Computed values

Crystal & Case & Method & Remark & Band composition (share of the assigned motion) [%] \\
\hline
β-Si$_3$N$_4$(0001) with surface densities of 6.0 nm⁻² for NH$_2$ and 6.0 nm⁻² for NH & band of the twist of NH2 bonded to Hf and Si (mixed with the wag of NH2 bonded to Hf and Si; the higher in wavenumber of 2 such; one mode per cell) at the reacting site before the step N-H* + N-Hf(NH2)3* → (N)2Hf(NH2)2* + NH3 (earlier: HfCl4 binds at N-H and loses Cl as HCl, then NH3 replaces the grafted group's Cl with NH2, releasing HCl (three times)), 1.5 nm² surface cell & r²SCAN+rVV10 & - & 46 \\
α-cristobalite SiO2(101) with 4.9 single silanols per nm² & band of the rock of CH2 bonded to two C (mixed with the bend of CH bonded to two C and Ir; the higher in wavenumber of 2 such; one mode per cell) at the reacting site after the step O-H* + Ir(MeCp)(chd) → O-Ir(chd)* + MeCpH (chd = 1,3-cyclohexadiene), 1.6 nm² cell & r²SCAN+rVV10 & the product may have lower forms & 38 \\